First-principles data

GGA-PBEsol predicts that As3Ga3Sc10 (space group P-62m) has an E_form of -0.89 eV/atom.
GGA-PBEsol gives Cr2Fe6Mn3Mo (space group Immm) an E_form of 0.08 eV/atom.
HSE06 predicts that ordered CuSnP1.5Sb0.5 (space group C2) (remark: doubtful: it includes the strain energy of another functional's geometry) has an E_form of 0.04 eV/atom.
r²SCAN predicts that Ca2O2Sb2Se3 (space group C2/m) has an E_form of -1.66 eV/atom.
OFR2 gives Ge3Si2C (space group I-4m2) (remark: doubtful: it includes the strain energy of another functional's geometry) an E_form of 0.35 eV/atom.
r2SCAN+rVV10 predicts that CrIr2 (space group Cmcm) has an E_form of -0.13 eV/atom.
LDA gives CCsF3O (space group P21/c) (remark: doubtful: it includes the strain energy of another functional's geometry) an E_form of -2.20 eV/atom.
GGA-PBEsol predicts that Cr2Rh5 (space group C2/c) has an E_form of -0.10 eV/atom.